Calculated properties

Compound; Space group; Functional; Superconducting gap Δ neglecting 4f magnetic moments [meV]; Superconducting gap spread without 4f moments [%]; London penetration depth in the absence of 4f moments [nm]; Coherence length ξ neglecting 4f moments [nm]; Renormalized Sommerfeld coefficient γ0(1 + λep) [mJ/(K² mol of formula units)]; sum of the spin-up and spin-down DOS at the Fermi energy [per eV per atom]
DyPd₂Ge₂; I4/mmm; r²SCAN; 0.16; 50; 44; 590; 7.9; 0.44